Computed values

We ran HSE06 on AlAs4GaIn4P2 (Cm, no. 8) (+0.75% biaxial strain in the (001) plane) and found that its longest center-to-vertex distance in the As coordination polyhedron is 2.663 angstrom and its relative change in the (001) interplanar spacing is -0.401 %. We ran r²SCAN on marcasite-type ruthenium diarsenide (Pnnm, no. 58) (+3% uniaxial strain along [001]) and found that its longest center-to-vertex distance in the As coordination polyhedron is 2.487 angstrom and its ⟨ε_⊥⟩ is -0.510 %.